First-principles data

rhombohedral Ti8C5 in R-3m, neutral Ti vacancy (3-fold site), supercell of 26 atoms, under carbon-rich conditions / LDA (remark: doubtful: it includes the strain energy of another functional's geometry) / E_form 3.67 eV
orthorhombic ordered ZnS0.5Se0.5 in C222, neutral Zn vacancy, biaxial ε∥ = +0.75% in (110) ({100} in cubic indices), 32 atoms/cell, μi from the pure elements / PBE / E_form 3.54 eV